Computed values

When ScPdAu (space group I4mm, #107) is calculated with LDA, the DOS near E_F (about ±0.4 eV) is 0.529 states/eV per atom. When Ti3Ir2Pt (space group P4/mmm) (+2.4% biaxial strain in the (001) plane) is calculated with HISS+SOC, the computed electronic band gap is 0.0 eV. When In2Hf2O7 (space group C2/m, #12) is calculated with PBEsol, the E_f is -2.6 eV atom⁻¹. We ran r2SCAN on Ba3SrHf4O12 (space group Amm2, #38) (+1.2% biaxial strain parallel to (001)) and found that its computed minimum direct band gap is 4.197 eV. We ran EAM (force field) on PdNi2Al (space group P4/mmm, #123) (-1% [001] uniaxial strain) and found that its atomic volume is 14 Å³ per atom. When GaAlB2N4 (space group R3m, #160) is calculated with PBEsol, the elastic constant C13 is 107.9 GPa, the elastic constant C33 is 678.2 GPa, the elastic constant C44 is 114.8 GPa, the Poisson's ratio ν_H in the Hill approximation is 0.272, the empirically predicted hardness H_V is 20.45 GPa and the polycrystalline longitudinal elastic wave velocity v_l is 9.995 km/s. When LiZn2AlO4 (space group I-42m, #121) is calculated with PBEsol, the bulk modulus is 122 GPa. When Ca3MgO (space group Pm-3m) is calculated with r2SCAN, the atomic volume is 25 Å³ per atom.